{"compound": "amorphous SiO2 surface bearing 4.1 OH groups per nm²", "system": "reaction O-H* + PCl3 → O-PCl2* + HCl, cell footprint 1.45 nm², gas pressure set to 10 Pa", "method": "transition-state theory on HSE06-D3(BJ)//r2SCAN+rVV10", "remark": "r2SCAN+rVV10 missed its lab check on sticking probabilities; one patch of a glass that a learned potential made; the slab has a lower form", "log10 of the net rate per site in s⁻¹, ignoring competing reactions (150 °C)": -11.0, "log10 of the net rate per site in s⁻¹, ignoring competing reactions (250 °C)": -8.9, "log10 of the net rate per site in s⁻¹, ignoring competing reactions (350 °C)": -7.4, "log10 of the net rate per site in s⁻¹, ignoring competing reactions (450 °C)": -6.2}